formula, system, functional, remark, result
an O vacancy in amorphous In-Ga-Zn oxide (In:Ga:Zn = 10:1:1), 177-atom sample no. 7, HISS + transition-state theory with r²SCAN prefactors, a learned potential made the glass; not checked against measurements; corrected for the glass's own relaxation, "log10 of the defect's diffusivity in cm²/s (at 200 °C, Fermi level at the conduction band minimum, with trapping at charge 0) -15.7"
interstitial H in amorphous InGaZnO4 of low density (5.53 g/cm³), 168-atom sample no. 7, HSE06 + transition-state theory with r²SCAN prefactors, "a learned potential made the glass; the activation energy is too high, to judge by measurements", "log10 of the defect's diffusivity in cm²/s (charge +1, at 100 °C) -16.3; log10 of the defect's diffusivity in cm²/s (charge +1, at 200 °C) -13.0; log10 of the defect's diffusivity in cm²/s (charge +1, at 300 °C) -11.0; log10 of the defect's diffusivity in cm²/s (charge +1, at 400 °C) -9.5"
a-In-Ga-Zn-O (In:Ga:Zn = 5:1:3) containing an H_i defect, averaged across samples, HSE06 (relaxed in HSE06) + transition-state theory with r²SCAN prefactors, "a learned potential made the glass; the activation energy is too high, to judge by measurements", "log10 of the defect's diffusivity in cm²/s (charge +1, at 100 °C) -19.0; log10 of the defect's diffusivity in cm²/s (charge +1, at 200 °C) -15.2; log10 of the defect's diffusivity in cm²/s (charge +1, at 300 °C) -12.8"
O vacancy in amorphous Ga–Zn–O with a cation ratio Ga:Zn of 1:5, S1 (150-atom structural model), r²SCAN + transition-state theory, a learned potential made the glass; not checked against measurements, "log10 of the defect's diffusivity in cm²/s (charge +2, at 100 °C) -20.5; log10 of the defect's diffusivity in cm²/s (charge +2, at 200 °C) -16.5; log10 of the defect's diffusivity in cm²/s (charge +2, at 300 °C) -13.8; log10 of the defect's diffusivity in cm²/s (charge +2, at 400 °C) -12.0"
O vacancy in amorphous In–Zn–O with a cation ratio In:Zn of 1:2, averaged across samples, HSE06 (relaxed in HSE06) + transition-state theory with r²SCAN prefactors, a learned potential made the glass; not checked against measurements, "log10 of the defect's diffusivity in cm²/s (at 100 °C, Fermi level at the conduction band minimum, with trapping at charge 0) -17.9"
amorphous gallium zinc oxide (Ga:Zn = 5:1 in atomic ratio) with interstitial hydrogen, S2 (174-atom structural model), DD-PBE0 + transition-state theory with r²SCAN prefactors, "a learned potential made the glass; the activation energy is too high, to judge by measurements", "log10 of the defect's diffusivity in cm²/s (charge +1, at 100 °C) -13.1; log10 of the defect's diffusivity in cm²/s (charge +1, at 200 °C) -10.8; log10 of the defect's diffusivity in cm²/s (charge +1, at 300 °C) -9.3; log10 of the defect's diffusivity in cm²/s (charge +1, at 400 °C) -8.4"
a-In-Si-Zn-O (In:Si:Zn = 3:1:2) containing an H_i defect, S4 (145-atom structural model), HSE06 + transition-state theory with r²SCAN prefactors, "a learned potential made the glass; the activation energy is too high, to judge by measurements on In-Ga-Zn oxides", "log10 of the defect's diffusivity in cm²/s (charge +1, at 100 °C) -16.7; log10 of the defect's diffusivity in cm²/s (charge +1, at 200 °C) -13.4; log10 of the defect's diffusivity in cm²/s (charge +1, at 300 °C) -11.3; log10 of the defect's diffusivity in cm²/s (charge +1, at 400 °C) -9.9"
amorphous indium germanium oxide (In:Ge = 5:1 in atomic ratio) with interstitial hydrogen, averaged across samples, HSE06 + transition-state theory with r²SCAN prefactors, "a learned potential made the glass; the activation energy is too high, to judge by measurements on In-Ga-Zn oxides", "log10 of the defect's diffusivity in cm²/s (charge +1, at 100 °C) -16.7; log10 of the defect's diffusivity in cm²/s (charge +1, at 200 °C) -13.5; log10 of the defect's diffusivity in cm²/s (charge +1, at 300 °C) -11.5; log10 of the defect's diffusivity in cm²/s (charge +1, at 400 °C) -10.1"
amorphous indium tin oxide (In:Sn = 9:1 in atomic ratio) with interstitial hydrogen, S1 (153-atom structural model), DD-PBE0 + transition-state theory with r²SCAN prefactors, "a learned potential made the glass; the activation energy is too high, to judge by measurements on In-Ga-Zn oxides", "log10 of the defect's diffusivity in cm²/s (charge +1, at 100 °C) -18.2; log10 of the defect's diffusivity in cm²/s (charge +1, at 200 °C) -14.5; log10 of the defect's diffusivity in cm²/s (charge +1, at 300 °C) -12.1; log10 of the defect's diffusivity in cm²/s (charge +1, at 400 °C) -10.5"